Computed values

At the r2SCANh level, Cu$_2$BeGeS$_4$ [I$\bar{4}$2m, No. 121] shows a net moment of 0.0 μB per atom.